Relaxed structures from a DFT study of the aqueous cleavage of the Si-Si bond of SiF3-SiF3 (a cluster model of silicon) by HF; 3 further explicit waters

They can include metastable forms and fragments. Learned potentials proposed many of the starting structures.

The reactants' complex (7 F, 7 H, 3 O and 2 Si atoms, singlet), relaxed in B3LYP-D4 in a continuum of water:
19
pbc="F F F"
F -0.142 1.595 1.219
Si -0.466 0.224 1.969
F -1.842 0.55 2.74
F 0.571 0.103 3.186
Si -0.723 -1.777 0.869
F -0.416 -1.873 -0.692
F 0.207 -2.893 1.551
F -2.196 -2.381 1.055
F -2.165 0.198 -0.139
O -1.082 1.2 -2.014
O 1.597 0.966 -1.671
O 1.596 -0.465 0.665
H -1.698 0.629 -0.973
H -1.325 0.752 -2.84
H -0.095 1.107 -1.929
H 2.043 0.512 -2.405
H 2.019 1.839 -1.622
H 2.405 -0.355 1.188
H 1.712 0.07 -0.157

The products' complex (7 F, 7 H, 3 O and 2 Si atoms, singlet), relaxed in B3LYP-D4 in a continuum of water:
19
pbc="F F F"
F -1.061 1.21 0.562
Si -0.458 0.553 2.004
F -1.195 -0.864 1.645
F -1.329 1.636 2.854
Si -0.951 -2.2 -0.904
F 0.498 -1.692 -0.495
F -0.784 -2.833 -2.36
F -1.307 -3.416 0.06
F 0.14 -0.114 3.428
O -0.285 0.901 -2.049
O 1.928 1.178 -0.908
O 1.096 0.908 1.48
H 1.629 1.07 0.077
H -1.982 -1.185 -0.918
H -0.822 1.11 -1.257
H 2.534 0.444 -1.119
H 1.056 1.063 -1.484
H -0.51 1.574 -2.712
H 1.803 0.657 2.095

An intermediate (7 F, 7 H, 3 O and 2 Si atoms, singlet), relaxed in B3LYP-D4 in a continuum of water:
19
pbc="F F F"
F -1.358 2.602 -0.385
Si -1.392 1.009 -0.931
F -2.695 1.29 -1.868
F 0.021 1.194 -1.72
Si -1.679 0.211 1.241
F -0.805 -1.069 1.67
F -1.545 1.244 2.464
F -3.194 -0.332 1.407
F -1.421 -0.663 -1.399
O 1.105 1.037 1.151
O 2.408 -0.774 -0.099
O 0.783 -2.21 -1.31
H -0.069 -1.721 -1.359
H 1.291 1.939 0.841
H 1.347 1.039 2.092
H 1.904 -0.021 0.391
H 2.996 -0.359 -0.756
H 1.708 -1.395 -0.616
H 0.595 -3.022 -0.812

The products' complex (7 F, 7 H, 3 O and 2 Si atoms, singlet), relaxed in B3LYP-D4 in a continuum of water:
19
pbc="F F F"
F 3.376 -0.485 1.276
Si 2.265 -1.422 0.55
F 1.478 -1.68 1.998
F 2.935 -1.119 -0.949
Si -2.015 2.112 0.178
F -0.492 2.24 0.618
F -2.12 1.104 -1.055
F -2.359 3.537 -0.466
F 2.599 -3.007 0.414
O 0.803 -0.753 -0.049
O -1.37 -0.354 1.229
O 0.438 0.245 -2.327
H 0.682 -0.363 -1.011
H -0.051 -0.648 0.511
H -2.95 1.854 1.256
H -2.037 -1.042 1.065
H -1.257 -0.333 2.194
H 0.574 -0.386 -3.053
H -0.499 0.501 -2.379

An intermediate (7 F, 7 H, 3 O and 2 Si atoms, singlet), relaxed in B3LYP-D4 in a continuum of water:
19
pbc="F F F"
F 2.926 1.905 0.971
Si 2.128 1.095 -0.129
F 2.351 -0.431 0.18
F 0.636 1.584 -0.054
Si -0.026 -1.043 2.407
F -0.88 -0.949 3.835
F 0.933 0.309 2.631
F 1.089 -2.185 2.888
F 2.787 1.494 -1.505
O -3.093 0.73 -0.551
O -1.302 -1.13 -0.483
O 0.685 -0.363 -2.001
H -2.007 -0.389 -0.526
H -3.65 0.694 -1.346
H -2.687 1.613 -0.57
H -0.542 -0.862 -1.1
H -0.915 -1.137 0.5
H 0.378 0.163 -2.758
H 1.19 -1.096 -2.39

An intermediate (7 F, 7 H, 3 O and 2 Si atoms, singlet), relaxed in B3LYP-D4 in a continuum of water:
19
pbc="F F F"
F 2.308 1.422 -0.563
Si 0.884 1.038 0.258
F 0.165 0.6 -1.248
F 1.47 1.724 1.675
Si 1.666 -1.133 0.766
F 1.663 -2.209 -0.449
F 0.87 -1.929 1.933
F 3.201 -1.199 1.284
F -0.627 0.765 1.015
O -2.32 -1.291 0.621
O -1.493 -1.362 -1.675
O 0.225 2.807 -0.161
H -1.921 -1.398 -0.655
H -1.818 -0.503 0.93
H -3.262 -1.058 0.679
H -0.823 -0.623 -1.638
H -1.003 -2.187 -1.847
H 0.055 2.986 -1.103
H 0.758 3.548 0.179

An intermediate (7 F, 7 H, 3 O and 2 Si atoms, singlet), relaxed in B3LYP-D4 in a continuum of water:
19
pbc="F F F"
F 1.545 -1.721 2.177
Si -0.017 -1.318 2.168
F -0.719 -0.29 3.194
F -0.894 -1.804 0.884
Si -1.343 2.756 -1.107
F -1.171 2.04 0.446
F 0.291 2.535 -1.528
F -1.858 1.282 -1.844
F -0.448 -2.63 3.063
O -0.602 -0.988 -1.728
O 0.511 0.184 1.236
O 1.588 0.16 -1.172
H -0.847 -1.4 -0.867
H -1.179 -0.173 -1.827
H 1.398 1.088 -1.429
H -0.165 0.877 1.014
H 1.082 0.089 0.418
H 0.356 -0.619 -1.596
H 2.472 -0.068 -1.503
